{"formula": "CaNb2O6", "sg": "C2/m", "case": "+1% biaxial strain in the (001) plane", "xc": "PBEsol", "ε(0)": 17.3, "measured": "unstrained CaNb2O6 (Pbcn): static permittivity 22.8 (298 K, component 11, at 5-500 kHz)"}
{"formula": "GeHfO₈Sn₂", "sg": "C2/m", "xc": "PBEsol", "ε(0)": 17.8}
{"formula": "HfLa₂N₂O₄Zr", "sg": "C2", "xc": "r2SCAN+D3(BJ)", "ε(0)": 43.4}
{"formula": "KScO2", "sg": "P63/mmc", "xc": "PBEsol", "ε(0)": 16.5}
{"formula": "rubidium gold hydride (Rb₂AuH₅)", "sg": "I4mm", "xc": "PBEsol", "ε(0)": 6.3}
{"formula": "YSc3In2N6", "sg": "P3m1", "xc": "PBEsol", "remark": "doubtful", "ε(0)": 50.1}
{"formula": "In₂P₂S₂Se₃Te₃", "sg": "P1", "xc": "r2SCAN", "remark": "doubtful", "ε(0)": 10.7}
{"formula": "rubidium palladium mercury chloride (Rb₂PdHg₂Cl₈)", "sg": "C2/m", "case": "+2.25% shear deformation between [010] and [001]", "xc": "PBEsol", "ε(0)": 8.9}
{"formula": "strontium fluorosilicate", "sg": "R3̄", "case": "in the CaSiF₆ lattice", "xc": "r2SCAN+D3(BJ)-ATM", "ε(0)": 5.7}
{"formula": "AsClI₂Mg₃", "sg": "Pm", "xc": "PBEsol", "ε(0)": 7.3}
{"formula": "SnPbO3", "sg": "R3", "xc": "r2SCAN", "ε(0)": 9.9, "measured": "SnPbO3 (phase not stated): static permittivity 12 (ceramic, 293 K, at 1 MHz, high dielectric loss)"}
{"formula": "Lu2OSeF2", "sg": "R-3m", "xc": "PBEsol", "ε(0)": 15.6}